Simulation summary

EuZr(BO₃)₂ [R3̄c] / r²SCAN / theoretical density 4.91 g/cm3 / E_compound − E_competing phases -1 meV atom⁻¹ / cohesive energy 6.87 eV per atom
ZrNi4P2 [P42/mnm] / r²SCAN / theoretical density 7.64 g/cm3 / E_compound − E_competing phases -21 meV atom⁻¹ / cohesive energy 5.29 eV per atom / total DOS at the Fermi energy 0.82 per eV per atom